Calculated properties

PBEsol on HSE06 geometries predicts that a gallium–oxygen divacancy in InGaZnO₄ in P2/m, no. 10 (Ga and Zn ordered in rows, charge 0, spin 1/2, on the O site with 2 Ga and 2 Zn at a mean 1.99 Å, about C1 symmetry, nucleus: Zn with 4 O at 1.96 to 1.99 Å, 1.99 Å from the atom with the most spin) has a ⁶⁷Zn quadrupolar coupling constant CQ of 8.60 MHz and a N↑ − N↓ in the atom's Voronoi cell of 0.018 electrons.
LAK gives LuNiGe₃ in Cmmm, no. 65 (after r2SCAN structural relaxation, unit cell with c < a < b) a vF (Fermi-surface average) of 7.99 ×10⁵ m/s.
r²SCAN gives an O atom (bonded to 1 Ga and 2 Zn; 3.57 Å from the defect) at interstitial H (charge -1; as a hydroxyl; nearest metals Ga at 2.3 Å, Zn at 2.4 Å, Ga at 2.7 Å, Ga at 2.8 Å and Zn at 2.9 Å) in amorphous Ga-Zn-O with Ga:Zn = 1:2 (remark: such values missed their lab check; a learned potential made the glass; metals trap two of the electrons, and in HSE06 such forms are almost never as stable as charge +1) a ¹⁷O NMR quadrupolar coupling parameter C_Q of 4.42 MHz and an asymmetry parameter of the nuclear quadrupole interaction of 0.83.
PBEsol + Landauer transport predicts that the asymmetric 52.2° grain boundary (5 -11 3)/(-5 -9 7) (Σ31) in fcc Ir (remark: the same calculation in r2SCAN missed its lab check) has an AR of 0.572 fΩ m², an average electron reflection coefficient, incident from the (5 1̄1 3) grain of 54.4 %, an average electron reflection coefficient, incident from the (5̄ 9̄ 7) grain of 52.5 % and a Landauer–Büttiker conductance per unit area of 0.9335 ×10¹⁵ S/m².
detailed balance with unit sticking on rev-vdW-DF2 predicts that adsorbed SiH₂Br₂ on the Si termination of C49-TiSi₂(021) (indexed with a < c < b) (remark: this method missed its lab check on binding energies; some starts fell apart, so it may be short-lived) has a log10 of the desorption rate constant in s⁻¹ at 200 °C of 12.6, a log10 of the desorption rate constant in s⁻¹ at 300 °C of 13.2 and a log10 of the desorption rate constant in s⁻¹ at 400 °C of 13.5.
LAK gives SrIn in Fdd2, no. 43 (after r2SCAN structural relaxation, unit cell with c < a < b) (remark: its Fermi surface is small, so slight doping could change this greatly) a G/A (ballistic) across (111) of 0.0484 ×10¹⁵ S/m².
CCSD(T)//ωB97X-D3(BJ) predicts that the dissociative (e,2e) reaction of gas-phase CHBr₂ leading to neutral CBr₂ and the H⁺ ion (remark: not checked against measurements) has a minimum energy thermochemically required for the reaction at 0 K of 17.27 eV.
r²SCAN+rVV10 gives the reaction MeSH → CH3S* + H* (by C-H scission; MeSH = methanethiol) on W (110), bare (A = 1.13 nm² per cell) a Bader partial charge on the reacting C atom in the transition-state structure of -0.30 e and a Bader partial charge on the reacting H atom in the transition-state structure of -0.07 e.